Simulation summary

Formula & Space group & Method & Calculated band gap Eg [eV] \\
\hline
TlGdW2O8 & P-3m1 & hybrid DFT (HSE06) & 5.7 \\
Y12MgCo6 & Im-3 & DFT (r2SCAN) & 0.0 \\
C15H19ClN2Pd & P-1 & hybrid DFT (HSE06) & 3.4 \\
Tl3IBrF & P21/m & r2SCAN+rVV10 & 2.9 \\